Calculated properties

| Crystal | Case | Method | Remark | Initial-state O 1s binding energy relative to the average for oxygen in the defect-free film [eV] | Initial-state O 1s core-level shift (CLS) from the same atom's binding energy in the pristine structure [eV] |
|---|---|---|---|---|---|
| a-InGaZnO$_4$ at a low density of 5.53 g/cm³ | O atom (bonded to 2 Ga and 1 Zn; 3.27 Å from the defect) at an O vacancy (charge +2; the missing O was bonded to 1 In, 1 Ga and 2 Zn; nearest metals Ga at 2.4 Å, In at 2.5 Å, Zn at 2.5 Å, Zn at 2.8 Å and Ga at 3.2 Å) | DFT (r2SCAN) | not checked against measurements; a learned potential made the glass; without the cell's charged background, about 0.2 eV higher per unit of positive charge; with the core hole its sign may differ | 0.62 | 0.58 |